Computed values

HISS run on near-interface Si dangling bond with three Si back-bonds at HfSiO4/Si(001), 0.7 Å into the Si from interface 1, the upper (001) face of Si against HfSiO4, Fermi level at the VBM of Si, against H2 molecules (remark: one site in one model; not checked against measurements) finished: formation energy relative to the H-passivated site (q = +1) = 0.98 eV, formation energy relative to the H-passivated site (q = 0) = 1.22 eV, formation energy relative to the H-passivated site (q = -1) = 2.51 eV